## chalcopyrite CuAlSe2 (I-42d), Mn substituting for Al, 1 in 8
r²SCAN results
total spin moment per cell: 4.005 μ_B
largest atomic spin magnetic moment: 4.244 μ_B

## (11-20) Sn2NiAuPd surface (P3m1), 8.7 Å thick film
PET-OMat-S (machine-learned potential) results
surface energy γ: 0.73 J m-2

## As2Se3 (P-3m1), freestanding sheet, 3-layer-thick film
PBEsol+D3(BJ) results
remark: doubtful: the k-points may have missed a band edge, or a crossing of bands
E_vac − E_VBM: 5.03 eV

## (0 0 1) CdAs2 surface (P4_12_12), 5.1 Å thick film
r²SCAN results
calculated band gap: 1.44 eV
measured: bulk CdAs2 (I4122): band gap 1.0 eV (298 K)

## Cu3Sr5 (Fmmm), V_{Sr}^0 center (4-fold site), 32-atom host supercell
vdW-DF results
density of states N(E) averaged over approximately EF ± 0.4 eV: 0.678 states/eV per atom

## ordered CdSe0.5Te0.5 (P3m1), V_{Cd}^0 center (next to 1 Se and 3 Te), 36-atom supercell, elemental reference states
TM results
remark: doubtful: it includes the strain energy of another functional's geometry
defect formation energy: 2.37 eV

## Au2SbF8 (C2/m)
LDA results
calculated band gap: 0.00 eV

## SnFeLaSrO6 (Pc), Sb_{Sn} center, substituted fraction x = 1/4
r²SCAN+rVV10 results
remark: not the ground state
total spin moment per cell: 19 μ_B
largest atomic spin magnetic moment: 3.994 μ_B

## Fe2MgO4 (P2/m), Cd_{Fe} center, substituted fraction x = 1/8
GGA-PBEsol results
total spin moment per cell: 4 μ_B
largest atomic spin magnetic moment: 3.371 μ_B

## ordered Ge0.125Si0.875 (P-4m2)
LAK results
calculated widest band gap in the vicinity of the Fermi level: 1.094 eV
calculated energy separation between the highest filled and lowest empty states: 1.094 eV

## A15 IrTi3, Hf_{Ti} center, substituted fraction x = 1/24
HSE06 results
remark: doubtful: the cells may differ in a second way, such as a distortion that only some of them made, so their differences needn't come from the stated change
substitution energy E_sub: 0.24 eV

## ZnZrY (Cmcm)
AM05 results
density of states N(E) averaged over approximately EF ± 0.4 eV: 0.867 states/eV per atom